First-principles data

Compound & Case & Method & Remark & Total electron ionization cross section at 15 eV [Å²] & Total electron ionization cross section at 20 eV [Å²] & Total electron ionization cross section at 30 eV [Å²] & Total electron ionization cross section at 50 eV [Å²] & Total electron ionization cross section at 70 eV [Å²] & Total electron ionization cross section at 100 eV [Å²] \\
\hline
gaseous BH(OH)2 & name: dihydroxyborane & binary-encounter-Bethe (BEB) theory on G0W0 levels//ωB97X-D3(BJ) & not checked against measurements & 0.314 & 1.41 & 3.32 & 5.16 & 5.77 & 5.87 \\